Calculations on RbLiMg$_{2}$Cl$_{6}$ (rubidium lithium magnesium chloride) (C2/c, #15) with r2SCAN+rVV10 yield an E$_{form}$ of -2.14 eV atom⁻¹.